Computed values

compound, symmetry, case, functional, remark, Hf 4f EB(defective) − EB(pristine) in the initial-state picture for an atom 3.2 Å from the defect centre [eV], "initial-state Hf 4f ΔBE referenced to the defect-free host (1 atom, distance to defect center 4.4 Å, algebraic minimum over 2 nonequivalent sites at that distance) [eV]", "Hf 4f BE shift vs. defect-free bulk in the initial-state approximation (single atom 4.4 Å from the defect centre, higher-valued of 2 environments at this distance) [eV]", Hf 4f EB(defective) − EB(pristine) in the initial-state picture for an atom 5.1 Å from the defect centre [eV]
monoclinic HfO₂, No. 14, "hafnium-site tantalum complexed with hafnium-site magnesium, q = -1", r²SCAN, "such values missed their lab check, which had only other elements", -0.18, -0.38, -0.27, -0.32